DFT results

Ge(100)-(2×1), with one H on each dimer atom, recoil ejection of GeH from the surface, kick along the outward normal to the group GeH as a whole, which has 3 Ge-Ge bonds to the surface and whose Ge lies 1.45 Å below the highest atom, 1.28 nm² cell at 0 K / r²SCAN+rVV10 on r²SCAN geometries (remark: the same calculation in r2SCAN missed its lab check on differences between elements' cohesive energies) / frozen-atom removal energy (to take neutral GeH far away with every atom frozen): 6.01 eV
a-InZnO (In:Zn = 2:1), In atom (with a share of the trapped electrons; neighbours O at 2.20, 2.20, 2.25 and 2.30 Å; nearest metal Zn at 2.60 Å; 1.84 Å from the defect) at an O vacancy (charge 0; the missing O was bonded to 1 In and 2 Zn; nearest metals Zn at 1.7 Å, In at 1.8 Å, Zn at 2.4 Å, In at 3.5 Å and In at 3.5 Å) / HSE06 ΔSCF on r²SCAN geometries (remark: not checked against measurements; a learned potential made the glass; includes a lasting rearrangement of the glass) / core-level In 3d binding-energy shift (relative to its element's mean in the defect-free film): -0.26 eV
hydroxylated α-Al2O3(0001) surface bearing 15.3 bridging OH per nm², reaction OH* + N2H4 → NHNH2* + H2O (surface group's replacement), computational cell spanning 1.37 nm^2 / RPBE//r²SCAN+rVV10 (remark: not checked against measurements) / adsorption energy before reaction (negative if bound): -0.19 eV / reaction energy (from the separated reactants to the separated products, at the best site found): 1.03 eV
the gas-phase protolysis Sn(CH3)I3 + HI → SnI4 + CH4 / ωB97M-V//ωB97X-D3(BJ) (remark: this method missed its lab check on activation energies) / activation enthalpy at 298 K (from separated reactants, singlet path): 148.3 kJ/mol
alpha-TeO2 (P41212), Au on Te's site / HSE06 / zero phonon line (hole capture at charge -2): 2.15 eV / relaxation energy (hole capture at charge -2): 1.01 eV / mean phonon energy (hole capture at charge -2): 56 meV / lower bound on the Huang Rhys factor (hole capture at charge -2): 17.9 / classical barrier to nonradiative capture (hole capture at charge -2): 0.32 eV / emission peak if radiative (hole capture at charge -2): 1.14 eV
the reaction RhF6* → RhF5* + F* on Rh(111) precovered with 23.8 B per nm², 1.01 nm² cell / harmonic transition-state theory on optB88-vdW//rev-vdW-DF2 (remark: the same calculation in rev-vdW-DF2 missed its lab check on clean surfaces' barriers; the layer has a lower arrangement that the search missed; the surface itself rearranges; counts from the reactant's rearranged layer; may be too fast, as any rise to the separated fragments isn't counted) / log10 of the reaction probability per collision from the gas (300 °C): 0.0
amorphous HfO2 with a surface OH density of 6.7 nm⁻², surface O atom (bonded to Hf, and to Si of the adsorbate; accepting an H bond from O; level with the adsorbate-free surface's top heavy atom) beside reacted SiH3Cl (split into SiH3 (on O) and Cl (on Hf)), 0.84 nm⁻² coverage / HSE06 ΔSCF on r²SCAN+rVV10 geometries (remark: its lab check passed, but had no case like this; one small patch, and a learned potential made the glass; other products may be lower) / core-level O 1s binding energy (from the vacuum level of the adsorbate-free surface, calibrated to one measured line): 535.77 eV / core-level O 1s binding-energy shift (relative to the substrate's own line): 1.42 eV
β-gallium oxide, substitutional Mo impurity at the Ga site, 4-coordinate Ga site, mean Ga–O bond length 1.84 Å, spin-only moments 0 μB (charge +3) and 1 μB (charge +2), charge +2 in a higher-lying local minimum / HISS (remark: such values missed their lab check) / relaxation energy (charge +3, from the geometry of charge +2): 1.36 eV / Huang Rhys factor (charge +3, from the geometry of charge +2): 36 / effective phonon energy (charge +3, along the +3/+2 configuration coordinate): 33 meV / relaxation energy (charge +2, from the geometry of charge +3): 1.37 eV / Huang Rhys factor (charge +2, from the geometry of charge +3): 35 / effective phonon energy (charge +2, along the +3/+2 configuration coordinate): 34 meV
amorphous mixed oxide of indium, gallium and zinc in the atomic proportions 3:1:1, In atom (with a share of the trapped electrons; neighbours O at 2.17, 2.18 and 2.19 Å; nearest metal Zn at 3.01 Å; 1.89 Å from the defect) at an O vacancy with one H 2.7 Å away (charge -1; as H on metal; the missing O was bonded to 4 In; the metals nearest to the vacant site are In at 1.9 Å, In at 2.3 Å, In at 2.6 Å, In at 2.7 Å and In at 2.8 Å) / r²SCAN ΔSCF (remark: not checked against measurements; a learned potential made the glass; it may ionize in a larger cell; metals trap two of the electrons, and in HSE06 such forms are almost never as stable as charge +1; without the cell's charged background, about 0.2 eV higher per unit of positive charge) / core-level In 3d binding-energy shift (relative to its element's mean in the defect-free film): -0.62 eV
aqueous cleavage of the Si-N bond of SiCl(OH)2-NHSiH3 (a cluster model of nitride with leftover Cl) by water (helped by NH3), with 3 extra explicit water molecules and 1 M etchant, via an associative route / PBE0-D3(BJ)/SMD//B3LYP-D4 (remark: this method missed its lab check; the change with temperature is unreliable; ωB97M-V's Si-N barriers are far below those from measured etch rates) / log10 of the Eyring rate per bond in s⁻¹ (80 °C, 1 mol/L of etchant): 2.4
SiO2 on fully strained Si0.75Ge0.25(001) (a∥ = a_Si), Si dangling bond (backed by two Si and one Ge, a model of the Pb1 centre) near the interface, 1.0 Å into the Si0.75Ge0.25 from interface 1, total charge 0, reaction: Si-H + NH3 → Si-NH2 + H2 / r2SCAN (remark: one path at one site in one model; the bonds that change differ from those named; an end point may not be fully relaxed; not checked against measurements) / forward barrier: 1.89 eV / reverse barrier: 1.72 eV / reaction energy (final less initial state): 0.16 eV
the reaction acac* + HCOOH* → Hacac* + HCOO* on Ir(100), Hacac: acetylacetone (enol), acac: acetylacetonate / harmonic transition-state theory on r²SCAN+rVV10//rev-vdW-DF2 (remark: the same calculation in rev-vdW-DF2 missed its lab check on barriers; the barrier may be too low, as DFT didn't follow the whole path; a lower minimum lies just before the saddle) / log10 of the forward rate constant in s⁻¹ (200 °C, per site at unit coverages): 11.9 / log10 of the forward rate constant in s⁻¹ (300 °C, per site at unit coverages): 11.7 / log10 of the forward rate constant in s⁻¹ (400 °C, per site at unit coverages): 11.6
hydrogen interstitial near the interface between orthorhombic Hf0.5Zr0.5O2(100) and amorphous Al2O3, 3.6 Å deep in the amorphous Al2O3 measured from interface #1, number of bonds: 1 to O for charge +1 e, 2 to Al for charge -1 e / r2SCAN (remark: one site in one model; includes a wider rearrangement of the stack; the same calculation in HSE06 missed its lab check) / transition level above valence band of orthorhombic Hf0.5Zr0.5O2 (+1/-1): 3.20 eV
amorphous mixed oxide of indium, gallium and zinc in the atomic proportions 3:2:1, nearest metal to an H on metal at interstitial H (charge -1) / LAK ΔSCF on r²SCAN geometries (remark: not checked against measurements; a learned potential made the glass; some sites aren't minima in HSE06; some sites include a lasting rearrangement of the glass; most sites probably have a lower form) / scatter (1σ) of the core-level In 3d binding-energy shift (over 16 sites where that is In): 0.34 eV
hydroxylated monoclinic ZrO2(-111), with 4.5 bridging OH per nm², C atom (bonded to 2 H, N and C; one of 4 alike) of intact adsorbed SiH2(NEt2)2, coverage 0.75 per nm² / r²SCAN ΔSCF on r²SCAN+rVV10 geometries (remark: not checked against measurements; a bond of the surface opens) / core-level C 1s binding-energy shift (relative to C bonded to 2 H, N and C in gaseous SiH2(NEt2)2): -1.23 eV / initial-state part of the C 1s shift (relative to C bonded to 2 H, N and C in gaseous SiH2(NEt2)2): 0.00 eV / final-state (screening) part of the C 1s shift (relative to C bonded to 2 H, N and C in gaseous SiH2(NEt2)2): -1.23 eV
4H-SiC (P63mc), Al on Si's site next to Cl on C's site, 4H polytype, charge +1, spin 1/2, on the hexagonal site of C and the hexagonal site of Si, about Cs symmetry, nucleus: Cl with 3 Si at 2.24 to 2.48 Å and 1 Al at 2.30 Å, part of the defect, 2.48 Å from the atom with the most spin / PBEsol on HSE06 geometries (remark: the isotropic part lacks core polarization; in a test radical the isotropic part was over 25% off the all-electron value) / isotropic ³⁵Cl hyperfine coupling a: 78.0 MHz / axial ³⁵Cl hyperfine coupling b (A∥ = a + 2b): 1.90 MHz